Crystal, Symmetry, System, Theory, Result
AlBNP, Pmc2_1, "+3% (001) biaxial strain, out-of-plane dimension fixed", DFT-PBEsol, strain energy 23.37 meV per atom; average in-plane stress (tensile positive) 10.06 GPa
rock-salt BaO, Fm-3m, +4.5% shear strain between [001] and [110], rigid-ion Morse (force field), strain energy 2.253 meV per atom; stress in shear 0.772 GPa